Simulation summary

Calculations on Fe2Mn2NiPd [P2/m, monoclinic] with PBEsol+DMFT yield a maximum long-time d-shell magnetic moment in the paramagnetic phase of 3.507 Bohr magnetons and a largest instantaneous d-electron local moment of 3.676 Bohr magnetons.
Calculations on Au3MgTi2 [P4/mmm, tetragonal] with PBEsol+DMFT yield a maximum long-time d-shell magnetic moment in the paramagnetic phase of 0.527 Bohr magnetons, a largest instantaneous d-electron local moment of 1.714 Bohr magnetons and an effective mass enhancement of 1.474.
With PBEsol+DMFT, we obtain for AgRuScY [P4mm, tetragonal] a maximum long-time d-shell magnetic moment in the paramagnetic phase of 0.037 Bohr magnetons, a largest instantaneous d-electron local moment of 1.450 Bohr magnetons and an effective mass enhancement of 1.030.
Calculations on Ba2CuLiO4 [P4/mmm, tetragonal] with PBEsol+DMFT yield a maximum long-time d-shell magnetic moment in the paramagnetic phase of 0.000 Bohr magnetons and a largest instantaneous d-electron local moment of 0.801 Bohr magnetons.
Calculations on AgNi5 [P4/mmm, tetragonal] with PBEsol+DMFT yield a maximum long-time d-shell magnetic moment in the paramagnetic phase of 0.381 Bohr magnetons, a largest instantaneous d-electron local moment of 1.042 Bohr magnetons and an effective mass enhancement of 2.464.
With PBEsol+DMFT, we obtain for CoO2Pd delafossite (+0.75% uniaxial strain parallel to [1-100]) a maximum long-time d-shell magnetic moment in the paramagnetic phase of 0.089 Bohr magnetons, a largest instantaneous d-electron local moment of 1.032 Bohr magnetons and an effective mass enhancement of 1.237.
Calculations on D019 Fe3Ga ((10-10)-plane biaxial strain: +1.6%, cell clamped out of plane) with PBEsol+DMFT yield a maximum long-time d-shell magnetic moment in the paramagnetic phase of 1.654 Bohr magnetons and a largest instantaneous d-electron local moment of 2.271 Bohr magnetons.
Calculations on MAX-phase CGeV2 with PBEsol+DMFT yield a maximum long-time d-shell magnetic moment in the paramagnetic phase of 0.155 Bohr magnetons, a largest instantaneous d-electron local moment of 1.789 Bohr magnetons and an effective mass enhancement of 1.193.
With PBEsol+DMFT, we obtain for Rh3PtAl4 [Pmmm] (at 6 GPa) a maximum long-time d-shell magnetic moment in the paramagnetic phase of 0.026 Bohr magnetons, a largest instantaneous d-electron local moment of 1.109 Bohr magnetons and an effective mass enhancement of 1.051.
With PBEsol+DMFT, we obtain for Cd2Mn5Te7 [R3m, rhombohedral] (with the lattice vectors of Cd2Zn5Te7) a maximum long-time d-shell magnetic moment in the paramagnetic phase of 4.776 Bohr magnetons and a largest instantaneous d-electron local moment of 4.800 Bohr magnetons.
Calculations on AsGaNi [F-43m, cubic] with PBEsol+DMFT yield a maximum long-time d-shell magnetic moment in the paramagnetic phase of 0.044 Bohr magnetons, a largest instantaneous d-electron local moment of 0.978 Bohr magnetons and an effective mass enhancement of 1.127.
With PBEsol+DMFT, we obtain for Co3FeSn8 [P422, tetragonal] a maximum long-time d-shell magnetic moment in the paramagnetic phase of 0.682 Bohr magnetons, a largest instantaneous d-electron local moment of 1.845 Bohr magnetons and an effective mass enhancement of 1.472.